DFT results

When Pd8AgZn2(100) surface (space group C2/m) (6.5 Å slab) is calculated with r2SCAN, the surface energy σ is 1.69 J/m². When Mn2FeSn(110) surface (space group F-43m) (6.3 Å slab) is calculated with r2SCAN+rVV10, the surface energy σ is 1.37 J/m². When Zr6FeCo5(010) surface (space group Cmmm) (6.7 Å slab) is calculated with EAM (force field), the surface energy σ is 2.01 J/m². We ran BEEF-vdW on Zr2TaSiC4(11-20) surface (space group P3m1) (6.8 Å slab) (remark: doubtful: it includes the strain energy of another functional's geometry) and found that its surface energy σ is 1.53 J/m². We ran r2SCAN on the (10-10) surface of ScNb2B6 (space group P6/mmm) (18.6 Å film) and found that its surface energy σ is 3.62 J/m². When Mg2AuAg(110) surface (space group Fm-3m) (9.2 Å slab) is calculated with PBEsol, the surface energy σ is 1.00 J/m². We ran WC on potassium astatide(110) surface (space group Fm-3m) (12.7 Å slab) (remark: doubtful: it includes the strain energy of another functional's geometry) and found that its surface energy σ is 0.16 J/m². When WPt2(010) surface (space group Immm) (9.9 Å slab) is calculated with HSE06 (remark: doubtful: it includes the strain energy of another functional's geometry), the surface energy σ is 3.23 J/m². We ran PET-OMat-S (machine-learned potential) on diindium selenide(0001) surface (space group P63/mmc) (5.6 Å slab) and found that its surface energy σ is 0.15 J/m². We ran mBEEF on PbClI(100) surface (space group P4/nmm) (7.1 Å slab) (remark: doubtful: it includes the strain energy of another functional's geometry) and found that its surface energy σ is 0.04 J/m². We ran r2SCAN+SOC on La3Si2C2(100) surface (space group I4/mmm) (9.5 Å slab) (remark: doubtful: it includes the strain energy of another functional's geometry) and found that its surface energy σ is 1.26 J/m². When AuAl8(001) surface (space group I4/mmm) (6.0 Å slab) is calculated with r2SCAN, the surface energy σ is 1.06 J/m². We ran HSE06 on V3N2(0001) surface (space group R-3c) (7.1 Å slab) (remark: doubtful: it includes the strain energy of another functional's geometry) and found that its surface energy σ is 2.77 J/m². We ran r2SCAN+D3(BJ) on beta-platinic oxide(100) surface (space group Pnnm) (6.7 Å slab) and found that its surface energy σ is 2.22 J/m². When the (11-20) surface of SrAg2Zn (space group R-3m) (6.8 Å film) is calculated with BEEF-vdW (remark: doubtful: it includes the strain energy of another functional's geometry), the surface energy σ is 0.60 J/m². When the (100) surface of InAl2NP2 (space group Imm2) (3.8 Å film) is calculated with SG4 (remark: doubtful: it includes the strain energy of another functional's geometry), the surface energy σ is 0.74 J/m². We ran r2SCAN+SOC on the (001) surface of ScAu4 (space group I4/m) (8.1 Å film) and found that its surface energy σ is 1.51 J/m². We ran PET-OMat-S (machine-learned potential) on the (100) surface of Mg2CuInS4 (space group I-42m) (8.4 Å film) and found that its surface energy σ is 1.02 J/m². We ran r2SCAN on Sc2PdSi2(100) surface (space group P4/mbm) (9.5 Å slab) and found that its surface energy σ is 1.68 J/m². When Ti2NbRu6Al3(10-10) surface (space group P-3m1) (11.1 Å slab) is calculated with r2SCAN, the surface energy σ is 2.78 J/m². When the (100) surface of UBN (space group Cmcm) (5.3 Å film) is calculated with r2SCAN, the surface energy σ is 2.65 J/m². When PtAg2Cu3(110) surface (space group Pmmm) (6.6 Å slab) is calculated with r2SCAN+SOC (remark: doubtful: it includes the strain energy of another functional's geometry), the surface energy σ is 1.21 J/m². We ran r2SCAN on Li2Ba2ZrS5(010) surface (space group C2/m) (8.0 Å slab) and found that its surface energy σ is 0.57 J/m². When Ir7Rh2(0001) surface (space group P-31m) (13.2 Å slab) is calculated with r2SCAN, the surface energy σ is 2.47 J/m². We ran r2SCAN on MgZnO2(010) surface (space group Pmc21) (5.6 Å slab) and found that its surface energy σ is 1.38 J/m². We ran HSE06 on Li6NCl3(11-20) surface (space group P-3m1) (3.6 Å slab) and found that its surface energy σ is 0.31 J/m². When the (100) surface of CaRhCoP2 (space group I-4m2) (3.9 Å film) is calculated with r2SCAN (remark: doubtful: it includes the strain energy of another functional's geometry), the surface energy σ is 1.38 J/m². We ran MACE-MPA-0 (machine-learned potential) on the (110) surface of NdCrO4 (space group I41/amd) (5.1 Å film) and found that its surface energy σ is 0.72 J/m². We ran r2SCAN on CoPd2Al3(110) surface (space group P4/mmm) (8.2 Å slab) and found that its surface energy σ is 1.59 J/m². When Pt2AgTe3(0001) surface (space group P-3m1) (10.3 Å slab) is calculated with MACE-MPA-0 (machine-learned potential), the surface energy σ is 0.16 J/m². When the (010) surface of ZnP2 (space group Pna21) (5.1 Å film) is calculated with LDA (remark: doubtful: it includes the strain energy of another functional's geometry), the surface energy σ is 1.18 J/m². When Ra2Sn(110) surface (space group Fm-3m) (9.0 Å slab) is calculated with PET-MAD-S 1.6 (machine-learned potential), the surface energy σ is 0.40 J/m².